DFT results

Q: What does RPBE on r2SCAN geometries give for the recoil ejection of Cl from the surface of reconstructed clean m-HfO2(001) surface, subsequently with O exchanged for 2 Cl (2.8 per nm²) (T = 0 K, cell area A = 1.06 nm², outward recoil ⊥ surface, Cl bound to 3 substrate Hf atoms, height −2.26 Å relative to the topmost atom) (remark: not checked against measurements)?
A: The frozen-atom removal energy (to take neutral Cl far away with every atom frozen) is 5.05 eV.